{"formula": "NbOI3", "sg": "C2/m", "xc": "r2SCAN+D3(BJ)", "cell parameter a [Å]": 14.73, "lattice parameter b [Å]": 3.862, "c [Å]": 12.72, "mass per unit volume [g cm⁻³]": 5.187, "mean nearest-neighbour (NN) spacing [Å]": 2.423, "cell angle beta (conventional cell) [degrees]": 120.0}
{"formula": "ScCdPd4", "sg": "F-43m, cubic", "xc": "WC", "remark": "doubtful: it includes the strain energy of another functional's geometry", "E_f [eV per atom]": -0.5}